DFT results

When the rubidium promethium yttrium selenide Rb2PmYSe4 [P2/m] is calculated with HSE06 (remark: 4f levels left out), the calculated energy gap is 2.69 eV.
We ran r²SCAN on the Mg-Hf-In compound MgHf12In3 [P4/mmm] and found that its abs. cross section per particle volume (small sphere in water, 400–700 nm) is 16 μm²/μm³ and its abs. cross section per particle volume (small sphere in water, 700–1350 nm) is 4.1 μm²/μm³.
We ran r²SCAN on cerium oxyselenide (Ce2O2Se) [P-3m1] and found that its enthalpy of formation is -3.32 eV atom⁻¹.
When the strontium copper magnesium oxide SrCuMg30O32 [P4/mmm] is calculated with r²SCAN, the enthalpy of formation is -2.86 eV atom⁻¹.
We ran r²SCAN on MgTaF6 [C2/m] and found that its E_hull is 74 meV per atom, its E_coh is 5.34 eV atom⁻¹, its calculated density is 4.57 g/cm³ and its ΔE_f with SOC is -3.475 eV atom⁻¹.
We ran r²SCAN on Al2Ir2MnCrTi2 [P-4m2] and found that its slope of E_g versus pressure is -4.4 meV/GPa, its calculated band-gap deformation potential dE_g/d ln V is 0.90 eV, its calculated volume deformation potential of the minimum direct band gap is -1.20 eV, its logarithmic volume derivative of the magnetic moment is 0.93 and its bulk modulus (K) is 202 GPa.
We ran r²SCAN on the yttrium nickel boride YNi2B2 [C2/c] and found that its partial DOS of Y 4d states at E_F per eV and Y atom is 0.55, its partial DOS of Ni 3d states at E_F per eV and Ni atom is 0.44 and its partial DOS of B 2p states at E_F per eV and B atom is 0.29.
We ran r²SCAN on Ba3In2 [C2/c] and found that its G is 9.4 GPa, its modulus of elasticity is 24.5 GPa, its Poisson ratio (ν) is 0.31, its calculated density is 5.06 g/cm³, its bulk modulus (K) is 21.2 GPa and its universal anisotropic index is 1.8.
We ran r²SCAN on the Ba-Sr-Ag compound Ba5Sr2Ag [Pbam] and found that its enthalpy of formation is -0.04 eV atom⁻¹.
When the Ni-Bi compound Ni3Bi2 [P-3m1] is calculated with r²SCAN+rVV10, the imaginary dielectric function ε_2 (interband only) at 0.5 eV is 76, the imaginary dielectric function ε_2 (interband only) at 0.75 eV is 42, the imaginary dielectric function ε_2 (interband only) at 1 eV is 36, the imaginary dielectric function ε_2 (interband only) at 1.25 eV is 25, the imaginary dielectric function ε_2 (interband only) at 1.5 eV is 19 and the imaginary dielectric function ε_2 (interband only) at 2 eV is 15.
When Bi2AlS4I [C2/m] is calculated with r²SCAN shifted to the HSE06 gap + SOC, the refractive index n for 589 nm light polarised at 26° to the c axis is 3.33, the n_b(589 nm) is 3.63 and the refractive index n at 53° from [100] (λ = 589 nm) is 4.00.
We ran r²SCAN+rVV10 on DyCsSiS4 [P212121] and found that its bulk modulus K is 29 GPa.
When K3CaPu2O9 [P-3m1] is calculated with r²SCAN shifted to the HSE06 gap, the calculated offset of the absorption onset above the band gap is 0.17 eV, the E_onset (direct absorption, α = 10/μm) is 2.83 eV, the direct-transition absorption coefficient α(589 nm) is 0.00 per μm and the photovoltaic efficiency limit of a 0.5 μm film from direct optical transitions is 11.0 %.
When C13H19ClO3 [P-1] is calculated with r²SCAN+rVV10 shifted to the HSE06 gap, the E_onset (direct absorption, α = 1/μm) is 5.37 eV, the calculated offset of the absorption onset above the band gap is 0.04 eV, the E_onset (direct absorption, α = 10/μm) is 7.15 eV, the direct-transition absorption coefficient α(589 nm) is 0.00 per μm and the photovoltaic efficiency limit of a 0.5 μm film from direct optical transitions is 0.0 %.
When MgRhCu4 [F-43m] is calculated with r²SCAN, the spectral reflectance R(λ) at 450 nm is 66 %, the spectral reflectance R(λ) at 550 nm is 68 %, the spectral reflectance R(λ) at 633 nm is 67 % and the spectral reflectance R(λ) at 650 nm is 66 %.
We ran r²SCAN on the yttrium palladium germanide YPd6Ge4 [P-6m2] and found that its real part of the dielectric constant at a wavelength of 633 nm is 3.3 and its imaginary permittivity ε″ at 633 nm is 18.
We ran r²SCAN+rVV10 on the radium europium chloride RaEuCl4 [P4/mmm] and found that its spacing between the uppermost valence band and the next one of like spin is 0.01 eV.
When the magnesium titanium indium carbide MgTi4InC2 [P-6m2] is calculated with r²SCAN, the distance between the nearest titanium and carbon atoms is 2.11 Å, the distance between the nearest titanium and indium atoms is 3.03 Å and the nearest-neighbour spacing d(Mg–Mg) is 3.11 Å.
When the Ni-Ir-Pd compound Ni2IrPd [Pmmm] is calculated with r²SCAN, the mean Bader effective charge Q_B of Ni is 0.30 e, the mean Bader effective charge Q_B of Ir is -0.35 e and the mean Bader effective charge Q_B of Pd is -0.24 e.
When the copper platinum oxide CuPt3O6 [Cmmm] is calculated with r²SCAN+U, the mean Bader effective charge Q_B of Cu is 1.19 e, the mean Bader effective charge Q_B of Pt is 1.42 e and the mean Bader effective charge Q_B of O is -0.91 e.
We ran r²SCAN on Bi2BrF5 [Immm] and found that its average QTAIM atomic volume of Bi is 16.4 Å³, its average QTAIM atomic volume of Br is 32.4 Å³ and its average QTAIM atomic volume of F is 13.4 Å³.
When Pu2Ti2O7 [C2/m] is calculated with r²SCAN, the magnetic moment is 0.00 μB per atom.
We ran r²SCAN+rVV10 shifted to the HSE06 gap on the cobalt iron sulfide CoFeS2 [Aem2] and found that its RI at 589 nm (along a) is 4.58, its n_b(589 nm) is 4.60 and its real part of the refractive index for E ∥ c at 589 nm is 2.69.
When Ba5Sb3O [I4/mcm] is calculated with r²SCAN+rVV10 shifted to the HSE06 gap, the refractive index extrapolated to infinite wavelength is 3.17, the ε_inf is 10.1, the real refractive index (589 nm) is 3.66, the birefringence in the long-wavelength limit is 0.484, the birefringence at 589 nm is 0.228 and the E_onset (direct absorption, α = 1/μm) is 0.74 eV.
We ran r²SCAN+rVV10 on the rubidium gold sulfide Rb3AuS2 [R-3c] and found that its splitting of the top two valence bands is 0.00 eV.
We ran r²SCAN+rVV10 on NO2F [P21/c] and found that its V/N is 13.1 A^3/atom.
We ran r²SCAN+rVV10 on C5H6N4OS [C2/c] and found that its splitting of the top two valence bands is 0.00 eV.
We ran r²SCAN on ScHf3Zr6 [C2/m] and found that its nearest-neighbour spacing d(Hf–Hf) is 2.88 Å, its distance between the nearest hafnium and zirconium atoms is 2.92 Å, its nearest-neighbour spacing d(Zr–Zr) is 2.93 Å and its distance between the nearest scandium and zirconium atoms is 3.04 Å.
We ran r²SCAN on thortveitite-type cadmium pyrovanadate and found that its Cd 4d orbital occupancy per atom is 9.9, its occupied Cd 4d band centre relative to the VBM is -6.07 eV, its V 3d orbital occupancy per atom is 2.9, its occupied V 3d band centre relative to the VBM is -3.16 eV, its O 2p orbital occupancy per atom is 4.9 and its occupied O 2p band centre relative to the VBM is -2.16 eV.
We ran r²SCAN on the Mn-Rh-Cu compound MnRh5Cu2 [I4/mmm] and found that its distance between the nearest rhodium and copper atoms is 2.62 Å, its distance between the nearest manganese and rhodium atoms is 2.65 Å and its nearest-neighbour spacing d(Rh–Rh) is 2.65 Å.
When the Hf-Ni-Rh-In compound HfNiRhIn [F-43m] is calculated with r²SCAN, the abs. cross section per particle volume (small sphere in water, 400–700 nm) is 14 μm²/μm³ and the abs. cross section per particle volume (small sphere in water, 700–1350 nm) is 8.0 μm²/μm³.
When Y6C2Te3Se [C2/m] is calculated with r²SCAN, the 11 component of the elastic stiffness tensor in Voigt notation is 156 GPa, the 12 component of the elastic stiffness tensor in Voigt notation is 35.6 GPa, the 13 component of the elastic stiffness tensor in Voigt notation is 46.1 GPa, the 22 component of the elastic stiffness tensor in Voigt notation is 154 GPa, the 23 component of the elastic stiffness tensor in Voigt notation is 57.1 GPa and the 33 component of the elastic stiffness tensor in Voigt notation is 142 GPa.